First-principles data

| Crystal | Symmetry | Functional | Mean Bader basin volume V_Bader of Ba [Å3] | Mean Bader basin volume V_Bader of Ge [Å3] | Mean Bader basin volume V_Bader of Bi [Å3] |
|---|---|---|---|---|---|
| Ba5Ge2Bi | I4/mcm | r²SCAN | 34.0 | 42.5 | 61.6 |